According to DFT-HSE06, the MgHfN2 (10-10) surface [R-3m] (5.5 Å thin film) has a theoretical band gap of 0.31 eV.

At the DFT-r2SCAN level, magnesium selenide [I-43m] shows a shear modulus (Hill average) of 7.87 GPa, a Young's modulus (Hill average) of 22.04 GPa, an elastic constant C11 of 39.25 GPa, an elastic constant C12 of 35.29 GPa, an elastic constant C44 of 17.85 GPa and a Poisson's ratio (Hill average) of 0.400.

According to optB88-vdW, an Au-for-Mo substitution (Au_Mo) in strontium molybdate [C2/c] (sublattice concentration 1/4) has a theoretical gap between filled and empty levels of 0.093 eV.

At the DFT-r2SCAN level, an Ir-for-Nb substitution (Ir_Nb) in CrB-type niobium monoboride (sublattice concentration 1/14) shows a density of states within about 0.4 eV of the Fermi level of 0.313 states/eV per atom.

At the SevenNet-l3i5 (machine-learned potential) level, a neutral Te vacancy in CrNi3Te4 [P-43m] (32-atom cell, from the pure elements) shows a defect formation energy of 2.61 eV.

At the DFT-PBEsol level, the Pd2Au4In3 (001) surface [C2/c] (7.6 Å thin film) shows a density of states within about 0.2 eV of the Fermi level of 0.351 states/eV per atom.

At the DFT-HSE06 level, the AuZn5 (10-10) surface [P-62m] (4.1 Å thin film) shows a work function of 3.91 eV.

According to MVS, the GaAlSb2 (110) surface [Pca21] (10.6 Å thin film) has an electron affinity of 4.06 eV.